Crystal	Symmetry	Method	Result
Ti<sub>6</sub>V<sub>6</sub>CrCu<sub>2</sub>	Fmmm, no. 69	DFT (r2SCAN)	calculated density 5.987 g/cm^3; mean nearest-neighbour (NN) spacing 2.575 angstrom; unit-cell edge length a 4.330 angstrom; unit-cell parameter b 12.99 angstrom; c lattice constant 15.23 angstrom; mean interatomic distance between copper and its 8 nearest neighbouring atoms 2.659 angstrom
Y<sub>4</sub>Ni<sub>3</sub>PdAs<sub>4</sub>	Pmm2, no. 25	DFT (PBEsol)	calculated density 7.148 g/cm^3; mean nearest-neighbour (NN) spacing 2.546 angstrom; unit-cell edge length a 4.063 angstrom; unit-cell parameter b 7.579 angstrom; c lattice constant 7.075 angstrom; mean interatomic distance between palladium and its 12 nearest neighbouring atoms 3.096 angstrom
ZrTi<sub>2</sub>Ir<sub>2</sub>RhIn<sub>3</sub>	Amm2, no. 38	DFT (r2SCAN)	calculated density 10.71 g/cm^3; mean nearest-neighbour (NN) spacing 2.697 angstrom; unit-cell edge length a 3.128 angstrom; unit-cell parameter b 13.44 angstrom; c lattice constant 7.513 angstrom; mean interatomic distance between zirconium and its 13 nearest neighbouring atoms 3.011 angstrom
ZnCdSe<sub>4</sub>	P2<sub>1</sub>/c, no. 14	DFT (PBEsol)	calculated density 6.190 g/cm^3; mean nearest-neighbour (NN) spacing 2.483 angstrom; unit-cell edge length a 6.413 angstrom; unit-cell parameter b 6.430 angstrom; c lattice constant 6.425 angstrom; angle β between the conventional lattice vectors a and c 91.03 degrees